DFT results

## clean Al(100) surface after addition of 12.6 F/nm², recoil ejection of AlF from the surface, kick along the outward normal to the group AlF as a whole with ligands that it shared with its neighbours, which has 5 Al-F, 2 Al-Al and 1 F-Al bonds to the surface and whose Al lies 1.16 Å below the highest atom, 1.27 nm² cell at 0 K
r2SCAN results
mean Bader charge ⟨q_Al⟩ of its bonding partners before the recoil: 1.86 e
mean Bader charge ⟨q_F⟩ of its bonding partners before the recoil: -0.89 e